ordered Sn0.25Ge0.75 [Pmn2_1] | GGA-PBEsol | formation enthalpy: 0.05 eV/atom
Ag5Sn [P-62m], +1% isotropic strain within the (0001) plane | r2SCAN+D3(BJ) | near-Fermi-level density of states (DOS, window half-width ≈ 0.2 eV): 0.310 states/eV per atom | average in-plane stress (σ_xx + σ_yy)/2 (tensile > 0): 1.742 GPa
Cu3Mg2Ni [R-3m] | GGA-PBEsol | lowest ω_opt(Γ) (< 0 if imaginary): 104.8 cm⁻¹
antifluorite dipotassium oxide [Fm-3m] | r²SCAN (remark: without LO-TO splitting) | highest Γ-point phonon frequency: 217 cm⁻¹
MgZn4Se2Te3 [I-4m2], +1.2% uniaxial strain along [001] | r²SCAN | cell volume per atom: 27.0 Å3/atom
thallium(I) iodate (TlIO3) [R3m] | DD-r2SCANH | calculated band gap E_g: 4.60 eV
MoSi2Ti [Pmm2] | WC | calculated band gap E_g: 0.00 eV
Ge2HfTa2Zr [I4mm], uniaxial strain ε = +1% along [110] | r²SCAN (remark: without LO-TO splitting) | highest Γ-point phonon frequency: 241 cm⁻¹
BeO2Rb2 [I4/mmm] | GGA-PBEsol | lowest ω_opt(Γ) (< 0 if imaginary): 58.93 cm⁻¹ | average high-frequency dielectric constant: 2.715 | directionally averaged long-wavelength refractive index: 1.648 | Δn (n_e − n_o): 0.023
Fe2Mg2Y [I4/mmm] | SevenNet-0 (machine-learned potential) | bulk modulus: 50 GPa
F3HLa4Se2Te2 [Cm] | GGA-PBEsol | cell volume per atom: 21.7 Å3/atom
AlPtTa [Imma] | HSE | near-Fermi-level density of states (DOS, window half-width ≈ 0.2 eV): 0.430 states/eV per atom
MgO6Sr2Te [C2/m] | PET-OMAD-S (machine-learned potential) | cell volume per atom: 12.7 Å3/atom
FeGa2 [Fm-3m] | PBEsol+DMFT (remark: not the ground state) | maximum long-time d-shell magnetic moment in the paramagnetic phase: 0.964 μB | maximum short-time (τ = 0) d-shell moment: 1.903 μB | quasiparticle mass enhancement 1/Z: 2.303
Pb2SSnTe2 [P3m1], +1.6% isotropic strain within the (0001) plane | GGA-PBEsol | elastic strain energy: 3.227 meV atom⁻¹ | average in-plane stress (σ_xx + σ_yy)/2 (tensile > 0): 1.068 GPa
ordered Sn0.2Si0.4Ge0.4 [Cm], at p = 1.5 GPa | PET-OMAD-S (machine-learned potential) | lowest ω_opt(Γ) (< 0 if imaginary): 47.65 cm⁻¹
B2CTa2W [Amm2] | HSE (remark: doubtful: it includes the strain energy of another functional's geometry) | formation enthalpy: 0.06 eV/atom
Be2Cd2S3Se [R3m], uniaxial strain ε = -0.5% along [1-100] | r²SCAN | lowest ω_opt(Γ) (< 0 if imaginary): 31.69 cm⁻¹ | average high-frequency dielectric constant: 5.460 | directionally averaged long-wavelength refractive index: 2.337
Ga2Hf3InIr3Mg3 [Imm2] | PET-OMAD-S (machine-learned potential) | formation enthalpy: -0.46 eV/atom
AuCuIn2 [Amm2] | HSE | calculated band gap E_g: 0.00 eV
HfTa3Nb2C6 [P3m1] | r²SCAN | unit cell dimension a: 3.180 Å | lattice parameter c: 15.57 Å | ρ: 11.93 g cm⁻³ | mean distance to the closest neighbouring atom: 2.239 Å
AsF5Fr2O [I4mm] | GGA-PBEsol | average high-frequency dielectric constant: 2.287 | directionally averaged long-wavelength refractive index: 1.512 | Δn (n_e − n_o): 0.002
CNNbTi [R3m], at p = 7.5 GPa | GGA-PBEsol | cell volume per atom: 10.0 Å3/atom
Al5N2P3 [Imm2] | SCAN+rVV10 | formation enthalpy: -0.92 eV/atom
Co4FeZr [F-43m] | GGA-PBEsol | polycrystalline transverse sound velocity: 3.139 km s⁻¹ | elastic-constant Debye temperature T_D: 453.9 K
Pt3Ti5 [P4/mmm] | HSE (remark: doubtful: it includes the strain energy of another functional's geometry) | formation enthalpy: -0.79 eV/atom
BrCl3K2Pd [Amm2] | vdW-DF3-opt2 | formation enthalpy: -1.50 eV/atom
wurtzite BP [P63mc], -3.6% uniaxial strain along [0001], other dimensions held | r²SCAN | calculated band gap E_g: 1.07 eV; vs lab value: unstrained BP (phase not stated): band gap 2.1 eV (indirect, approximate)
GeSe2 [I-42d], +1.5% biaxial strain in the (110) plane | r²SCAN | elastic strain energy: 1.485 meV atom⁻¹ | average in-plane stress (σ_xx + σ_yy)/2 (tensile > 0): 0.562 GPa
GaLa3Zn2 [Cmmm] | HSE | formation enthalpy: -0.44 eV/atom
CuGaIrPd [F-43m] | PET-MAD-S 1.6 (machine-learned potential) | G_VRH: 65.10 GPa | modulus of elasticity (Hill average): 176.8 GPa | elastic stiffness constant C11: 250.9 GPa | elastic stiffness constant C12: 185.7 GPa | elastic stiffness constant C44: 103.1 GPa | Poisson's ratio (Voigt–Reuss–Hill average): 0.358
Al2InO6Sc [P-3m1] | GGA-PBEsol (remark: without LO-TO splitting) | highest Γ-point phonon frequency: 773 cm⁻¹